Al7Co3MoTa [P1], Pb incorporated on the Al sublattice (Pb_{Al}) (next to 10 Al, 1 Mo and 1 Ta), 1 of 21 replaced / PBEsol / substitution energy E_sub: 1.77 eV
F6GeKRb [P3m1] / PBEsol / isotropic shear modulus μ (Hill approximation): 12.27 GPa / modulus of elasticity (Hill average): 31.82 GPa / ω_max(Γ) of the simulation cell: 578.5 cm^-1 / alloy formation enthalpy from the P-3m1 parent compounds K2GeF6 and Rb2GeF6: 3.001 meV atom⁻¹ / Hill-averaged Poisson ratio: 0.296
GaInNb2Pd4 [Pmmm] / SOGGA / D(E) averaged from about 0.4 eV below to about 0.4 eV above EF: 0.661 states/eV per atom
silicon(IV) selenide [P21/c], Pb incorporated on the Si sublattice (Pb_{Si}) (site 2 of 2), 1 of 8 replaced / r2SCAN+rVV10 / calculated largest eigenvalue gap in the neighborhood of the Fermi level: 1.050 eV / calculated energy of the lowest unoccupied state relative to the highest occupied state: 0.910 eV; vs lab value: undoped SiSe2 (phase not stated): band gap 2.4 eV
Al3Ga2Mg2 [C2/m] / MS-PBEl / D(E) averaged from about 0.4 eV below to about 0.4 eV above EF: 0.306 states/eV per atom
AgAl2NaSe4 [I-4] / MACE-MPA-0+D3(BJ) (machine-learned potential) (remark: doubtful: the cell and its end members may not have kept one structure) / alloy formation enthalpy from the I-42d parent compounds AgAlSe2 and NaAlSe2: 10.03 meV atom⁻¹
scheelite-type rubidium perrhenate (001) surface, 16.2-Å-thick slab / r2SCAN / surface energy per unit area: 0.18 J/m2
L1₁-ordered CuPt, In incorporated on the Pt sublattice (In_{Pt}), 1 of 16 replaced / r2SCAN / substitution energy E_sub: 0.04 eV
Bi2S2Te [R-3m], sheet, thickness of 3 layers / HSE06+D3 / VBM depth below vacuum: 6.63 eV
Cu2Sb2Se5 [C2/m], sheet, thickness of 2 layers / rVV10 / calculated band gap: 0.00 eV
argentic fluoride (010) surface [Pbcn], 5.3-Å-thick slab / r2SCAN / surface energy per unit area: 0.73 J/m2
Bi3P4S4Sb [P1] / HSE06+D3 / D_calc: 5.121 g cm⁻³ / mean distance to the closest neighbouring atom: 2.270 angstrom / cell parameter a: 6.110 angstrom / b-axis lattice constant: 7.363 angstrom / c-axis length: 8.182 angstrom / mean Sb–neighbor distance (2 nearest neighbors): 2.511 angstrom